We ran DD-PBE0 on HSE06 geometries on the C–Mg complex (CSi–MgSi) in α-quartz SiO2 (charge -1, spin 1/2, about C1 symmetry, nucleus: Si with 4 O at 1.56 to 1.65 Å, 4.66 Å from the atom with the most spin) (remark: the isotropic part lacks core polarization) and found that its isotropic hyperfine constant a(²⁹Si) is -0.72 MHz and its b(²⁹Si) (A∥ = a + 2b) is -0.21 MHz.